- ordered Ga$_{0.5}$Al$_{0.5}$N, (11$\bar{2}$0)-oriented film, roughly 8 Å in thickness, outermost Ga sites occupied by In: DFT-LDA electron affinity χ 4.09 eV